Simulation summary

DFT-HSE06 gives orthorhombic Rb2TiO3 [Cmcm] a calculated E_g (direct) of 5.23 eV.